First-principles data

ZrTi4NbN6 (space group P3m1), neutral Zr-on-Nb antisite, 48-atom cell
functional: r2SCAN+D3(BJ)
remark: doubtful: the cells may differ in a second way, such as a distortion that only some of them made, so their differences needn't come from the stated change
mean density of states in a window of roughly ±0.4 eV centred on EF: 0.383 states/eV per atom